Computed values

substitutional Rh at the Nb site 3.3 Å below the Si-terminated NbSi2(10-12) surface | r2SCAN+rVV10 on rescaled rev-vdW-DF2 geometries (remark: the same calculation in rev-vdW-DF2 missed its lab check on pure metals) | E_sub (Rh replacing Nb, solid Rh and Nb as references) 0.61 eV | segregation energy relative to the equivalent site 4.1 Å below the surface (negative if this site is favored) -0.38 eV
Ir_Co in CoSi(100) (Co/Si-terminated, site depth 0.1 Å) | RPBE on rescaled rev-vdW-DF2 geometries (remark: the same calculation in rev-vdW-DF2 missed its lab check on pure metals; the clean slab may be magnetic) | formation energy of substitutional Ir on the Co site, referenced to solid Ir and ferromagnetic solid Co -0.43 eV
one magnesium atom incorporated substitutionally on the silicon sublattice of TiSi2 (C54 phase) 2.8 Å below the Si/Ti-terminated (131) surface, shortest axis a, longest axis c | RPBE on rescaled rev-vdW-DF2 geometries (remark: the same calculation in rev-vdW-DF2 missed its lab check on pure metals) | E_sub (Mg replacing Si, solid Mg and Si as references) 1.50 eV | segregation energy relative to the equivalent site 4.6 Å below the surface (negative if this site is favored) -0.05 eV
N-terminated ε-TaN(10-11) with Sb in place of one N atom 4.8 Å below the surface | rev-vdW-DF2 (remark: this method missed its lab check on pure metals) | replacement energy of N by Sb (Sb from SbH3 gas − 3/2 H2, N to NH3 gas − 3/2 H2) 8.47 eV